crystal, case, functional, remark, result
"Ir(100) surface carrying 6.8 adsorbed fluorine atoms per nm², with no termination before adsorption", "reaction 1/2 F2(g) → F(surface), periodic surface cell, 1.18 nm² in area", rev-vdW-DF2//r2SCAN+rVV10, r2SCAN+rVV10 missed its lab check, mean reaction energy (from zero up to this coverage) -2.69 eV; mean reaction energy (from 3.4 per nm² up to this coverage) -2.62 eV
"MgO(111) after fluorination, with 13.1 bridging F/nm², plus 1.1 HF/nm² adsorbed", "reaction HF(g) → HF(surface, split or whole), periodic surface cell, 0.92 nm² in area", rev-vdW-DF2//r2SCAN+rVV10, not checked against measurements, mean reaction energy (from zero up to this coverage) -0.13 eV
"Mo(100) surface carrying 10.1 adsorbed bromine atoms per nm², with no termination before adsorption", "reaction 1/2 Br2(g) → Br(surface), periodic surface cell, 0.79 nm² in area", r2SCAN+rVV10, this method missed its lab check; r2SCAN+rVV10's magnetism here may be an artefact, mean reaction energy (from zero up to this coverage) -2.65 eV; mean reaction energy (from 7.6 per nm² up to this coverage) -1.48 eV
initially bare 4H-SiC(112̄0) slab + 14.9 S nm⁻², "reaction S(g) → S(surface), periodic surface cell, 1.07 nm² in area", HSE06//r2SCAN+rVV10, "r2SCAN+rVV10 missed its lab check on metals; a rebuilt layer, which a real surface needn't reach", mean reaction energy (from zero up to this coverage) -3.59 eV
"Ag(111) surface carrying 13.9 adsorbed hydrogen atoms per nm², with no termination before adsorption", "reaction H(g) → H(surface), periodic surface cell, 0.86 nm² in area", r2SCAN+rVV10, this method missed its lab check, mean reaction energy (from zero up to this coverage) -2.16 eV
"bare ZrN(100) following oxygen adsorption, 19.1 × 10¹⁴ cm⁻² O added", "reaction O(g) → O(surface), periodic surface cell, 0.84 nm² in area", rev-vdW-DF2//r2SCAN+rVV10, "not checked against measurements; a rebuilt layer, which a real surface needn't reach; the slab may be too thin", mean reaction energy (from zero up to this coverage) -6.49 eV
"Nb(110) surface carrying 13.0 adsorbed oxygen atoms per nm², with no termination before adsorption", "reaction O(g) → O(surface), periodic surface cell, 0.92 nm² in area", RPBE//r2SCAN+rVV10, r2SCAN+rVV10 missed its lab check, mean reaction energy (from zero up to this coverage) -6.89 eV
"I/Si(100), coverage 13.5 I nm⁻², adsorbed on the clean p(2×2) buckled-dimer reconstruction", "reaction HI(g) → I(surface) + 1/2 H2(g), periodic surface cell, 1.18 nm² in area", RPBE//r2SCAN+rVV10, "r2SCAN+rVV10 missed its lab check on metals; a rebuilt layer, which a real surface needn't reach", mean reaction energy (from zero up to this coverage) -0.44 eV
"initially bare Au(111), after adsorbing 20.6 F per nm²", "reaction F(g) → F(surface), 0.87 nm² cell", r2SCAN+rVV10, "this method missed its lab check; a rebuilt layer, which a real surface needn't reach", mean reaction energy (from zero up to this coverage) -2.57 eV
"rearranged form of bare β-Si3N4(0001), after adsorbing 5.3 Cl per nm²", "reaction Cl(g) → Cl(surface), 1.50 nm² cell", RPBE//r2SCAN+rVV10, "not checked against measurements; a rebuilt layer, which a real surface needn't reach; its edge-sharing tetrahedra may be unusually reactive", mean reaction energy (from zero up to this coverage) -3.10 eV
"initially bare tetragonal SrTiO3(001), SrO-ended, after replacing 2.5 O per nm² by S", "reaction O(surface) + H2S(g) → S(surface) + H2O(g), 1.21 nm² cell", (RPA+rSE)@PBEsol//r2SCAN+rVV10, not checked against measurements; rSE may overbind here, mean reaction energy (from zero up to this coverage) -0.85 eV
pristine monoclinic WO₃(001) slab after adding 3.7 HF per nm² as adsorbate, "reaction HF(g) → HF(surface, split or whole), periodic surface cell, 1.08 nm² in area", HSE06//r2SCAN+rVV10, not checked against measurements, mean reaction energy (from zero up to this coverage) -0.62 eV; mean reaction energy (from 2.8 per nm² up to this coverage) -0.70 eV